Calculated properties

BeZn3Se4 (1 0 0) [I-42m, No. 121], 5.5 Å thick film
functional: HSEsol
electron affinity χ: 4.84 eV

Hf2N2O (0 1 0) [P2_1/m, No. 11], 5.1 Å thick film
functional: BEEF-vdW
electron affinity χ: 2.87 eV

K6O2Se (11-20) [P-31m, No. 162], 6.9 Å thick film
functional: r²SCAN
electron affinity χ: 0.95 eV

orthorhombic ZnSnN2 (0 1 0) [Pna2_1, No. 33], 10.1 Å thick film
functional: TASK
electron affinity χ: 4.32 eV